DFT results

At the r²SCAN+rVV10 level, the reaction N-AlEt2* + NH3 → N-AlEt(NH2)* + C2H6 (co-reactant's ligand exchange; following N-H* + AlEt3 → N-AlEt2* + C2H6; the grafted Al is bonded to one N and one NH2 of the surface) on AlN(10-10), with one NH2 on each top Al and one H on each top N (0.93 nm² cell) shows a net Bader charge of the reacting Al atom at the saddle point of 2.48 e, a net Bader charge of the reacting C atom at the saddle point of -0.44 e, a net Bader charge of the reacting N atom at the saddle point of -1.42 e and a net Bader charge of the reacting H atom at the saddle point of 0.41 e.
At the r²SCAN+rVV10 level, the reaction [C2F3O2]* + MoO2Cl2 → Cl* + [C2F3O2]MoO2Cl* at a full inhibitor layer of CF3COOH (bound by CF3COOH + OH* → C2O2F3* + H2O; 3.6 per nm²), less one molecule per cell, on amorphous Al2O3 with 7.2 OH per nm² (1.11 nm² cell) (remark: one patch of a glass that a learned potential made; the slab has a lower form) shows a net Bader charge of the reacting Al atom at the TS of 2.58 e, a net Bader charge of the reacting O atom at the TS of -1.29 e, a net Bader charge of the reacting Mo atom at the TS of 2.59 e and a net Bader charge of the reacting Cl atom at the TS of -0.71 e.